Simulation summary

Calculations on the Au_Mg defect in spinel Rh2MgO4 (1 in 8) with B3LYP (remark: doubtful: the step to a band edge, which was taken from another method's bands, may not hold here) yield a computed energy gap between occupied and unoccupied states of 0.724 eV.
With HSE06, we obtain for Ge substituting for As (next to 1 Ga and 3 In) in In2Ga2PAs3 (space group R3m) (16.7% Ge) a computed energy gap between occupied and unoccupied states of 0.000 eV.
With PBE, we obtain for the V_C^{0} defect in body-centered tetragonal C (32-atom cell) a computed energy gap between occupied and unoccupied states of 0.000 eV.
With r2SCAN, we obtain for the I_Te defect in zinc blende CdTe (space group F-43m, cubic) (1 in 16) a computed energy gap between occupied and unoccupied states of 0.000 eV.
Calculations on Si substituting for P (site 3 of 6) in Ga5BP6 (space group P3m1) (1 in 18) with LDA yield a computed energy gap between occupied and unoccupied states of 0.000 eV.
Calculations on a neutral S vacancy (site 1 of 4) in ZrSn3S8 (space group C2/m) (24-atom cell) with HSEsol yield a computed energy gap between occupied and unoccupied states of 0.084 eV, a net μ_spin per cell of 0.003 Bohr magnetons and a maximum local spin moment of 0.000 Bohr magnetons.
Calculations on the V_In^{0} defect (site 3 of 3) in indium aluminum nitride (InAlN2) (space group Cm, monoclinic) (36-atom cell) with HSE06+D4 yield a computed energy gap between occupied and unoccupied states of 0.285 eV, a net μ_spin per cell of 3 Bohr magnetons and a maximum local spin moment of 0.666 Bohr magnetons.
With HSE03, we obtain for Si substituting for Al in CuPt-ordered InAlP2 (space group R3m) (1 in 7) a computed energy gap between occupied and unoccupied states of 0.000 eV.
Calculations on the Pb_Sb defect (next to 3 Se and 3 Te) in Sb4SeTe5 (space group C2/m, monoclinic) (1 in 12) with PBE+D3(BJ) yield a computed energy gap between occupied and unoccupied states of 0.000 eV.
Calculations on As substituting for Si in SrSi2 (space group P4132) (1 in 16) with PBEsol yield a computed energy gap between occupied and unoccupied states of 0.000 eV.
With PBE+D3(BJ), we obtain for a neutral Mo vacancy (next to 6 Se) in W2Mo2Se7Te (space group P3m1) (36-atom cell) (remark: doubtful: the moment doesn't fit the electron count, so bands are partly filled on this k-mesh) a computed energy gap between occupied and unoccupied states of 0.000 eV.
Calculations on the Zn_Ga defect in indium gallium selenide (InGaSe2) (space group P-3m1, trigonal) (under -1.2% of biaxial strain in the (0001) plane, 1 in 8) with LDA+U yield a computed energy gap between occupied and unoccupied states of 0.000 eV.
With rev-vdW-DF2, we obtain for In3GaAl2Sb6 (space group P3m1) a computed energy gap between occupied and unoccupied states of 0.000 eV.
With rev-vdW-DF2, we obtain for Bi substituting for Sn in SnGeSe2 (space group Pmn21) (12.5% Bi) a computed energy gap between occupied and unoccupied states of 0.000 eV.
With LDA, we obtain for the S_i^{0} defect in Sn2S3Se (space group P3m1, trigonal) (36-atom cell) a computed energy gap between occupied and unoccupied states of 0.169 eV.
Calculations on the H_i^{0} defect in cubic WO3 (32-atom cell) with PBEsol+U yield a computed energy gap between occupied and unoccupied states of 0.000 eV.